First-principles data

Compound	Space group	Method	Remark	net magnetization [μB per atom]
Li₂AcRh₃	P6/mmm	r2SCAN	the magnetic order is undecided	0.00